DFT results

| formula | symmetry | case | method | remark | result |
|---|---|---|---|---|---|
| monoclinic GeSi3O8 | C2/m, no. 12 | biaxial ε∥ = -1.6%, (001) plane | GGA-PBEsol | without LO-TO splitting | maximum zone-center phonon frequency (no LO-TO splitting) 913 cm-1 |
| Ti2RuCu | P21/m | - | PET-OMat-S (machine-learned potential) | - | bulk modulus K 133 GPa |